Computed values

β-Si3N4(0001) surface bearing 6.0 OH and 6.0 NH per nm², with adsorbed AlCl3, 0.67 intact molecules per nm²
functional: rev-vdW-DF2//r2SCAN+rVV10
remark: not checked against measurements; counts from the monomer, though the vapour can be largely dimers; the surface is metastable, as it has a lower form; a bond of the surface opens
adsorption energy (negative if bound): -1.98 eV

Ru (0001), bare, reaction HfCpCl3 → Hf(C5H5)Cl2* + Cl* (HfCpCl3 = trichloro(cyclopentadienyl)hafnium), supercell area of 1.01 nm²
functional: rev-vdW-DF2//r2SCAN+rVV10
remark: r2SCAN+rVV10 missed its lab check on barriers; the adsorbed molecule has a nearly broken bond
activation barrier (from the adsorbed state): 0.66 eV

(11-20)-cut slab of B4 (wurtzite, P63mc) ZnO with 3 cationic layers and vacuum on both sides, no adsorbates
functional: HSE06 on r2SCAN+rVV10 geometries
remark: not checked against measurements; the k-mesh can miss a band edge
electron affinity (from the bulk band edge, mean of both faces): 4.14 eV

bare RuAl (110) substrate, C atom (in CO; bonded to O, and to 2 Ru and Al of the surface) of reacted Cr(CO)6 (split into C5CrO5 (on Al and Ru) and CO (on Al and Ru)), surface concentration Γ = 1.00 nm⁻²
functional: r2SCAN ΔSCF on r2SCAN+rVV10 geometries
remark: not checked against measurements; other products may be lower
core-level C 1s binding-energy shift (relative to C bonded to O and Cr in gaseous Cr(CO)6, after adding the adsorbate-free surface's work function): -3.36 eV
initial-state part of the C 1s shift (relative to C bonded to O and Cr in gaseous Cr(CO)6, after adding the adsorbate-free surface's work function): -0.46 eV
final-state (screening) part of the C 1s shift (relative to C bonded to O and Cr in gaseous Cr(CO)6, after adding the adsorbate-free surface's work function): -2.90 eV